{"compound": "YTiNb2Ge2", "space_group": "P4mm", "method": "BEEF-vdW", "volume [Å³/atom]": 19.4}